First-principles data

LDA on r2SCAN+rVV10 geometries run on isolated slab with 6 metal-atom layers built from bulk P21/c HfO2 in the (100) orientation, 1 O replaced by NH on each surface per 27 Å² cell (remark: not checked against measurements) finished: surface energy (mean of both faces, relative to the crystal and free NH3 and H2O at 0 K) = 2.6 J m-2, relative energy ΔE with the bulk m-phase (P21/c) and isolated NH3 and H2O at 0 K as reference states = 726.2 meV per cation, substitution energy relative to the clean slab, per O replaced by NH, with NH3 as reactant and H2O as by-product (negative if exothermic) = 0.902 eV